First-principles data

(010)-oriented ZnCaAs surface in C2/m, 8.4 Å thin film / PBEsol / EA: 2.9 eV
(110)-oriented Sn4GeSe5 surface in I4, 13.1 Å thin film / HSE06 / EA: 3.6 eV
(11-20)-oriented Al3InN2As2 surface in P3m1, 7.3 Å thin film / HSE06 / EA: 4.1 eV
K2CuCoH6, (11-20) film, about 11 Å thick (on the ordered crystal's own axes) / MS1 / EA: 1.6 eV
(11-20)-oriented Cd2KCsP2 surface in P-3m1, 8.8 Å thin film / PBEsol+D3(BJ) / EA: 2.5 eV
LaCu2F6 in C2/m, (110) surface, 7.4 Å film / HSE06 / EA: 4.6 eV
(110)-oriented Bi3Te2Se2 surface in C2/m, 8.3 Å thin film / PBEsol / EA: 4.0 eV
SrCa4S5 in C2/m, (010) surface, 8.1 Å film / WC / EA: 1.7 eV